Calculated properties

Formula & Space group & Case & Method & E$_{surf}$ [J/m2] \\
\hline
cubic Mn$_{2}$Co$_{21}$B$_{6}$(111) slab & Fm-3m, No. 225 & - & DFT-r2SCAN & 2.36 \\
brownmillerite-type Sr$_{2}$In$_{2}$O$_{5}$(010) slab & - & - & DFT-PBEsol & 1.02 \\
scheelite calcium wolframate(114) slab & - & - & DFT-r2SCAN & 0.68 \\
monoclinic ScTi$_{2}$O$_{5}$(10-1) slab & C2/c, No. 15 & - & DFT-r2SCAN & 1.17 \\
rhombohedral Mn$_{3}$Co$_{3}$Ga$_{2}$(0001) slab & R3m, No. 160 & - & DFT-r2SCAN & 2.11 \\
Cu2ZnGeTeS3 & P1 & (100) surface & DFT-r2SCAN & 0.40 \\
rhombohedral MgB$_{9}$N(10-11) slab & R-3m, No. 166 & - & DFT-r2SCAN & 2.78 \\
monoclinic La$_{3}$CoZn(100) slab & C2/m, No. 12 & nonmagnetic calculation & DFT-r2SCAN & 0.69 \\